| crystal | symmetry | system | functional | calculated bandgap energy [eV] | measured |
|---|---|---|---|---|---|
| Ba4ZnBi5 | C2/m | - | HSE06 hybrid DFT | 0.00 | - |
| Al2TaC3 | P-3m1 | -1% biaxial strain in the (10-10) plane | HSE06 hybrid DFT | 0.00 | - |
| trigonal Pd9Al2Sn | P-3m1, #164 | - | TM | 0.00 | - |
| orthorhombic InGaO3 | Cmc21, #36 | - | rVV10 | 1.17 | InGaO3 (β-Ga2O3 type, C2/m): band gap 3.3 eV (approximate) |
| cubic CuGaC4N4 | P-43m, #215 | - | DD-RSH-CAM | 7.38 | - |
| CdHgZn2Se4 | P-42m | on the lattice of CdHgZn2S4 | GW (G0W0 from PBEsol) | 1.44 | - |
| CdHg3ZnS5 | R3m | - | r2SCAN meta-GGA | 0.32 | - |
| tetragonal ZrNbAs | I4/mmm, #139 | (001) in-plane biaxial strain of -0.8% | TM | 0.00 | - |